Calculated properties

Crystal  Symmetry  System  Functional  Remark  Result
an adatom of Al on free-standing monolayer SnSe (puckered)  -  -  dielectric-dependent range-separated hybrid r²SCAN  such values missed their lab check  (+2/+1) defect level above the top of the valence band 0.21 eV; (+2/+1) defect level below the bottom of the conduction band 1.98 eV; (+2/+1) charge transition level relative to the vacuum level -4.87 eV; (+1/−1) defect level above the top of the valence band 1.49 eV; (+1/−1) defect level below the bottom of the conduction band 0.70 eV; (+1/-1) charge transition level relative to the vacuum level -3.59 eV
ZrSiO4  I41/amd  Pt on Si's site  r²SCAN with HSE06 band edges  spin-orbit coupling matters here, and is left out; less sure for a partly filled d or f shell; a charge may not be stable; the host's gap may be too narrow  (−2/−3) defect level above the top of the valence band 4.83 eV; (−2/−3) defect level below the bottom of the conduction band 1.62 eV
c-BP  -  $\mathrm{Sr_{B}}$ defect  G0W0 from r²SCAN + r²SCAN relaxation energies  not converged with the cell's size; not checked against measurements  (+1/0) defect level above the top of the valence band 0.60 eV; (0/−1) defect level above the top of the valence band 1.25 eV
Al$_2$SbAs  P$\bar{4}$m2  $\mathrm{Na_{i}}$ defect, chemically ordered alloy  DD-RSH-CAM + a hydrogenic model with r²SCAN's band mass  a lower state may be missing; spin-orbit coupling matters here, and is left out; this method missed its lab check  (+1/0) defect level above the top of the valence band 1.40 eV; (+1/0) defect level below the bottom of the conduction band 0.02 eV
Mn_Pt point defect in suspended monolayer 1T-PtSe$_2$  -  -  dielectric-dependent range-separated hybrid r²SCAN  such values missed their lab check  (0/−1) defect level above the top of the valence band 1.87 eV; (0/−1) defect level below the bottom of the conduction band 0.61 eV; (0/-1) charge transition level relative to the vacuum level -4.57 eV; (−1/−2) defect level above the top of the valence band 2.76 eV; (−1/−2) defect level below the bottom of the conduction band -0.29 eV; (-1/-2) charge transition level relative to the vacuum level -3.68 eV
diamond cubic Si  Fd$\bar{3}$m  $\mathrm{C_{i}}$-$\mathrm{Sn_{Si}}$ associate, total magnetic moment 0 μB for q = 0 and 1 μB for q = -1  DD-r²SCAN  -  (0/−1) defect level above the top of the valence band 1.00 eV; (0/−1) defect level below the bottom of the conduction band 0.15 eV
hexagonal La$_2$O$_3$  -  $\mathrm{O_{i}}$-$\mathrm{Zr_{La}}$ associate, most stable geometry for each charge state  DD-r²SCAN  not checked against measurements  (+2/+1) defect level above the top of the valence band 0.92 eV; rate of change with pressure of E$_T$ − E$_V$ for the (+2/+1) level -18 meV/GPa; pressure coefficient of the depth of the (+2/+1) charge transition level below the conduction band edge 21 meV/GPa
rhombohedral LaAlO$_3$  R$\bar{3}$c  $\mathrm{Si_{O}}$ defect  G0W0 from r²SCAN + r²SCAN relaxation energies  r2SCAN misplaces the host's 4f levels; the host's gap may be too narrow; not converged with the cell's size; not checked against measurements  (+2/0) defect level above the top of the valence band 3.86 eV